formula; symmetry; system; theory; remark; result
LiAuSe; P63/mmc; -; PET-MAD-S 1.6 (machine-learned potential); without LO-TO splitting; highest-frequency Γ mode without LO–TO splitting 235 1/cm
AlCu4Eu4Mg15; Cmmm, orthorhombic; -; PBE+U; -; net spin moment 1.22 Bohr magnetons per atom
Al2TaNbO8; Cm; -; SevenNet-l3i5 (machine-learned potential); -; "Voigt–Reuss–Hill shear modulus 71.75 GPa; VRH-averaged elastic modulus E 189.5 GPa; VRH Poisson's ratio 0.321; longitudinal wave velocity of the polycrystalline aggregate 7.244 km/s; polycrystalline transverse sound velocity 3.720 km/s; Debye temperature (elastic) 539.3 K"
InCdYO4; R3m, rhombohedral; under 7.5 GPa; HSEsol; -; calculated bandgap energy 2.47 eV
Ta4SeTe; -; isolated sheet, uniaxially strained in-plane by +2.25%, normal to a shortest lattice vector, remaining dimensions unchanged; GGA-PBEsol; doubtful; WF 3.94 eV
La2PdO4; I4/mmm; on the lattice of La2CuO4; GGA-PBEsol; -; "avg. NN distance rNN 2.073 Å; ⟨d⟩ from the Pd site to its 4 NNs 1.885 Å"
In3Ag; P63/mmc, hexagonal; -; SevenNet-0 (machine-learned potential); -; formation energy 0.03 eV atom⁻¹
MoVTiN3; P3m1, trigonal; under 6 GPa; GGA-PBEsol; -; "cell length a 2.903 Å; lattice parameter c 7.431 Å; calculated density 7.252 g/cc; avg. NN distance rNN 2.059 Å; minimum distance from V to its nearest neighbors 2.004 Å; longest V bond length in the first coordination shell 2.078 Å"